{"formula": "orthorhombic Y₂PtPd₅", "sg": "Pbam", "case": "neutral antisite Pt on the Y sublattice (Pt(Y)), 32-atom cell", "xc": "HISS", "DOS within ~0.4 eV of E_F [states/eV per atom]": 0.309}
{"formula": "AgCu2SbSe4", "sg": "I-42m", "case": "neutral Sb-on-Se antisite, 32-atom cell", "xc": "r2SCAN", "DOS within ~0.4 eV of E_F [states/eV per atom]": 0.325}
{"formula": "orthorhombic Mg₅Si₃", "sg": "Fmmm", "case": "Ge replacing Si (Ge(Si)) (5-fold site), 1 in 12", "xc": "r2SCAN", "DOS within ~0.4 eV of E_F [states/eV per atom]": 0.297}
{"formula": "cubic Na₁₆Ba₆N", "sg": "Im3̄m", "xc": "r2SCAN+SOC", "DOS within ~0.4 eV of E_F [states/eV per atom]": 0.742}
{"formula": "monoclinic TiNi₂Te₃", "sg": "P2₁/m", "xc": "HSEsol", "DOS within ~0.4 eV of E_F [states/eV per atom]": 0.528}
{"formula": "tetragonal FeNi₅P", "sg": "P4/mmm", "case": "neutral antisite P on the Ni sublattice (P(Ni)) (11-fold site), 28-atom cell", "xc": "GAM", "DOS within ~0.4 eV of E_F [states/eV per atom]": 0.677, "spin polarisation of the electronic states near the Fermi level [%]": -36.04, "cell spin magnetic moment [μ_B]": 18.23, "largest local magnetic moment (spin contribution) [μ_B]": 3.215}
{"formula": "Hf2Zr2CN", "sg": "C2", "xc": "SCAN", "DOS within ~0.4 eV of E_F [states/eV per atom]": 0.472}
{"formula": "rhombohedral Rh₄SiP", "sg": "R3̄m", "xc": "optB86b-vdW", "DOS within ~0.4 eV of E_F [states/eV per atom]": 0.563}
{"formula": "tetragonal TaPd₉Ga₂", "sg": "P4/mmm", "xc": "v2-sregTM", "DOS within ~0.4 eV of E_F [states/eV per atom]": 0.476}
{"formula": "tetragonal BaAl₄", "sg": "I4/mmm", "case": "under -1.5% of biaxial strain in the (001) plane", "xc": "PBEsol", "DOS within ~0.4 eV of E_F [states/eV per atom]": 0.306}
{"formula": "orthorhombic NbWIr₃Co₃", "sg": "Amm2", "xc": "SOGGA", "DOS within ~0.4 eV of E_F [states/eV per atom]": 0.751, "spin polarisation of the electronic states near the Fermi level [%]": -3.15, "largest local magnetic moment (spin contribution) [μ_B]": 0.441}
{"formula": "trigonal ordered SnS₁.₂₅Te₀.₇₅", "sg": "P3m1", "case": "neutral S interstitial (Sᵢ), 36-atom cell", "xc": "mBEEF", "DOS within ~0.4 eV of E_F [states/eV per atom]": 0.223}
{"formula": "Ba2AuSi", "sg": "R3m", "xc": "r2SCAN+SOC", "DOS within ~0.4 eV of E_F [states/eV per atom]": 0.622}
{"formula": "BaAg6In6", "sg": "C2/m", "xc": "HSE06", "DOS within ~0.4 eV of E_F [states/eV per atom]": 0.270}
{"formula": "monoclinic ordered Zr₁.₅Ti₁.₅TaSi₄", "sg": "Pm", "case": "neutral Ti vacancy defect (Vac(Ti)) (site 2 of 3), 32-atom cell", "xc": "r2SCAN", "DOS within ~0.4 eV of E_F [states/eV per atom]": 0.404}
{"formula": "rhombohedral Sr₂Pt₃Sn", "sg": "R3̄m", "xc": "mTASK", "DOS within ~0.4 eV of E_F [states/eV per atom]": 0.388}
{"formula": "cubic CaRhCu₄", "sg": "F4̄3m", "case": "Zn replacing Cu (Zn(Cu)), 1 in 16", "xc": "optPBE-vdW", "DOS within ~0.4 eV of E_F [states/eV per atom]": 0.456}
{"formula": "trigonal ordered Hf₀.₅Zr₁.₅N", "sg": "P3̄m1", "case": "neutral antisite Zr on the Hf sublattice (Zr(Hf)), 36-atom cell", "xc": "r2SCAN", "DOS within ~0.4 eV of E_F [states/eV per atom]": 0.679}
{"formula": "cubic Ta₃Cr", "sg": "Fm3̄m", "xc": "r2SCAN-L", "DOS within ~0.4 eV of E_F [states/eV per atom]": 1.250}
{"formula": "rhombohedral WSi₄C₅", "sg": "R3m", "xc": "GFN1-xTB (tight binding)", "DOS within ~0.4 eV of E_F [states/eV per atom]": 0.156}
{"formula": "tetragonal LaCo₂SiP", "sg": "I4mm", "xc": "PBEsol", "DOS within ~0.4 eV of E_F [states/eV per atom]": 0.719, "spin polarisation of the electronic states near the Fermi level [%]": 16.61, "largest local magnetic moment (spin contribution) [μ_B]": 0.562}
{"formula": "tetragonal ScTi₂InC", "sg": "P4/mmm", "xc": "HSE06", "DOS within ~0.4 eV of E_F [states/eV per atom]": 0.484}
{"formula": "tetragonal BaInP", "sg": "P4/nmm", "xc": "PBEsol", "DOS within ~0.4 eV of E_F [states/eV per atom]": 0.328}
{"formula": "monoclinic Ca₃Ag₂Al₉", "sg": "C2/m", "case": "neutral N at an interstitial site (Nᵢ), 28-atom cell", "xc": "HSE06", "DOS within ~0.4 eV of E_F [states/eV per atom]": 0.213}
{"formula": "tetragonal ScHfP₂", "sg": "I4₁/amd", "case": "Mo replacing Hf (Mo(Hf)), 1 in 8", "xc": "HSE06", "DOS within ~0.4 eV of E_F [states/eV per atom]": 0.248}
{"formula": "tetragonal La₂Pt₂Pd₄B", "sg": "I4/mmm", "xc": "HSE06", "DOS within ~0.4 eV of E_F [states/eV per atom]": 0.279}
{"formula": "monoclinic ordered Sn₀.₆Si₀.₄", "sg": "Cm", "xc": "LDA", "DOS within ~0.4 eV of E_F [states/eV per atom]": 0.126}
{"formula": "hexagonal VNiP", "sg": "P6̄2m", "case": "Ag replacing Ni (Ag(Ni)), 1 in 9", "xc": "HSE06", "remark": "doubtful: the average over energy may be far from the value at the Fermi level itself, and can even change the other way", "DOS within ~0.4 eV of E_F [states/eV per atom]": 0.358}
{"formula": "monoclinic Pt₂ZnSi₂", "sg": "C2/m", "xc": "SOGGA11", "DOS within ~0.4 eV of E_F [states/eV per atom]": 0.270}
{"formula": "rhombohedral SrHfP₂", "sg": "R3m", "xc": "HSE06", "DOS within ~0.4 eV of E_F [states/eV per atom]": 0.078}
{"formula": "tetragonal CaGeN", "sg": "P4/nmm", "case": "neutral Ge vacancy defect (Vac(Ge)), 24-atom cell", "xc": "vdW-DF3-opt1", "DOS within ~0.4 eV of E_F [states/eV per atom]": 0.204}
{"formula": "YPdBC", "sg": "P4/nmm", "xc": "r2SCAN+rVV10", "DOS within ~0.4 eV of E_F [states/eV per atom]": 0.199}